Calculated properties

At the PBEsol, with the gap widened to HSE06's level, HgZn3BeSe5 (space group P1) (carriers: electrons) shows an optical dielectric constant ε∞ with the gap opened to match HSE06 of 6.6 and a static permittivity εs (HSE06-corrected band gap) of 10.5.